{"formula": "hydroxylated (101) face of α-cristobalite SiO2 with 4.9 OH nm⁻² present as single silanols", "case": "band of the C-H stretch of CH2 bonded to C and N (the 2nd highest in wavenumber of 3 such; one mode per cell) at the reacting site after the step O-H* + SiMe3(NC4H8) → O-SiMe2(NC4H8)* + CH4, 1.6 nm² surface cell", "xc": "PBEsol", "remark": "not checked against measurements; the product may have lower forms", "integrated IR absorption intensity per cell, polarised along the surface normal [km/mol]": 0.2}